* TaNbW4Mo2 [P-4m2]: r²SCAN density of states at the Fermi level 0.42 per eV per atom
* Rb3HfF7 [Cm]: r²SCAN EFG V_zz (Hf) -3.45 ×10²¹ V/m², EFG asymmetry parameter η at the Hf site 0.54, Hf quadrupolar coupling constant C_Q (absolute value) 281 MHz, Hf NQR frequency ν_NQR (highest line) 58.4 MHz
* AuIr5S8 [F-43m], 193Ir Mössbauer spectrum: r²SCAN ⟨δ⟩ relative to Ir metal -0.55 mm/s
* CsKPoO3 [P-3m1]: r²SCAN volume per atom 23 Å³ per atom